| Compound | Symmetry | Case | Functional | Remark | Result |
|---|---|---|---|---|---|
| calcium fluoride | Fm-3m, #225 | mobile holes (h⁺) | PBEsol on HSE06 bands | The power factor isn't converged with the carriers' mesh of wavevectors; At their thermal speed the carriers would travel less than 0.5 nm between collisions, so transport in bands, which the calculation assumes, doesn't hold | drift mobility at room temperature 3.3 cm² V⁻¹ s⁻¹; weighted mobility μ_w at room temperature 65 cm² V⁻¹ s⁻¹; diffusion constant at room temperature 0.085 cm²/s; transport relaxation time τ at room temperature 4.0 fs; percentage of resistivity due to acoustic-phonon scattering, rounded to the nearest 5 percent 10; transport effective mass at room temperature 2.1 m_e |
| beta-indium monoselenide | - | electron carriers | PBEsol on HSE06 bands | - | μ_drift (∥ a, 300 K) 880 cm² V⁻¹ s⁻¹; drift mobility μ_c along c at room temperature 1400 cm² V⁻¹ s⁻¹ |
| β-gallium(II) sulfide | - | mobile holes (h⁺) | PBEsol on HSE06 bands | - | μ_drift (∥ a, 300 K) 21 cm² V⁻¹ s⁻¹; drift mobility μ_c along c at room temperature 140 cm² V⁻¹ s⁻¹ |
| zinc selenide | - | mobile holes (h⁺) | PBEsol on HSE06 bands + SOC | - | drift mobility at room temperature 81 cm² V⁻¹ s⁻¹; weighted mobility μ_w at room temperature 80 cm² V⁻¹ s⁻¹; diffusion constant at room temperature 2.1 cm²/s; transport relaxation time τ at room temperature 31 fs; percentage of resistivity due to acoustic-phonon scattering, rounded to the nearest 5 percent 5; transport effective mass at room temperature 0.66 m_e |
| ferroelectric lithium niobate | R3c, #161 | mobile holes (h⁺) | PBEsol on HSE06 bands + SOC | The power factor isn't converged with the carriers' mesh of wavevectors; At their thermal speed the carriers would travel less than 0.5 nm between collisions, so transport in bands, which the calculation assumes, doesn't hold | drift mobility at room temperature 4.0 cm² V⁻¹ s⁻¹; weighted mobility μ_w at room temperature 48 cm² V⁻¹ s⁻¹; diffusion constant at room temperature 0.10 cm²/s; transport relaxation time τ at room temperature 6.9 fs; percentage of resistivity due to acoustic-phonon scattering, rounded to the nearest 5 percent 15; transport effective mass at room temperature 3.1 m_e |
| wurtzite silicon carbide | - | mobile holes (h⁺) | PBEsol on HSE06 bands + SOC | - | drift mobility at room temperature 140 cm² V⁻¹ s⁻¹; weighted mobility μ_w at room temperature 300 cm² V⁻¹ s⁻¹; diffusion constant at room temperature 3.6 cm²/s; transport relaxation time τ at room temperature 94 fs; percentage of resistivity due to acoustic-phonon scattering, rounded to the nearest 5 percent 50; transport effective mass at room temperature 1.2 m_e |
| hexagonal Li2O2 | P63/mmc | electrons | PBEsol on HSE06 bands | - | μ_drift (∥ a, 300 K) 12 cm² V⁻¹ s⁻¹; drift mobility μ_c along c at room temperature 54 cm² V⁻¹ s⁻¹ |
| chalcopyrite CuBS2 | - | mobile holes (h⁺) | PBEsol on HSE06 bands + SOC | The power factor isn't converged with the carriers' mesh of wavevectors | drift mobility at room temperature 370 cm² V⁻¹ s⁻¹; weighted mobility μ_w at room temperature 260 cm² V⁻¹ s⁻¹; diffusion constant at room temperature 9.6 cm²/s; transport relaxation time τ at room temperature 180 fs; percentage of resistivity due to acoustic-phonon scattering, rounded to the nearest 5 percent 10; transport effective mass at room temperature 0.84 m_e |
| MgCo2O4 | Fd-3m | electrons | PBEsol on HSE06 bands | - | drift mobility at room temperature 92 cm² V⁻¹ s⁻¹; weighted mobility μ_w at room temperature 490 cm² V⁻¹ s⁻¹; diffusion constant at room temperature 2.4 cm²/s; transport relaxation time τ at room temperature 49 fs; percentage of resistivity due to acoustic-phonon scattering, rounded to the nearest 5 percent 15; transport effective mass at room temperature 0.94 m_e |
| HfO2 | P42/nmc | electrons | PBEsol on HSE06 bands | - | μ_drift (∥ a, 300 K) 23 cm² V⁻¹ s⁻¹; drift mobility μ_c along c at room temperature 19 cm² V⁻¹ s⁻¹ |
| InAlN2 | Pmc2_1, #26 | electron carriers | PBEsol on HSE06 bands | - | drift mobility at room temperature 800 cm² V⁻¹ s⁻¹; weighted mobility μ_w at room temperature 83 cm² V⁻¹ s⁻¹; diffusion constant at room temperature 21 cm²/s; transport relaxation time τ at room temperature 100 fs; percentage of resistivity due to acoustic-phonon scattering, rounded to the nearest 5 percent 25; transport effective mass at room temperature 0.23 m_e |
| cadmium diarsenide | I4_122, #98 | mobile holes (h⁺) | PBEsol on HSE06 bands + SOC | Along at least one direction, the mobility isn't converged; The power factor isn't converged with the carriers' mesh of wavevectors | drift mobility at room temperature 150 cm² V⁻¹ s⁻¹; weighted mobility μ_w at room temperature 56 cm² V⁻¹ s⁻¹; diffusion constant at room temperature 3.9 cm²/s; transport relaxation time τ at room temperature 47 fs; transport effective mass at room temperature 0.56 m_e; all-valley density-of-states mass m_DOS at room temperature 0.52 m_e |